Within r2SCAN, AuSbAs (#198) is found to have a unit-cell edge length a of 6.492 angstrom, a density of 9.557 g/cm3, a mean nearest-neighbour (NN) spacing of 2.652 angstrom, a shortest center-to-vertex distance in the Au coordination polyhedron of 2.646 angstrom and a distance from Au to its farthest first-shell neighbor of 2.767 angstrom.